Computed values

According to r²SCAN on HSE06 geometries, the hafnium-gallium pair (Hf_Al–Ga_Al) in AlN (aluminum nitride) (charge 0, spin 1/2, about C1 symmetry, nucleus: Al with 4 N at 1.87 to 1.90 Å, 5.34 Å from the atom with the most spin) (remark: the isotropic part lacks core polarization) has a ²⁷Al isotropic hyperfine coupling constant of 26.5 MHz and an axial part b of the aluminum-27 hyperfine interaction (A∥ = A_iso + 2b) of 1.24 MHz.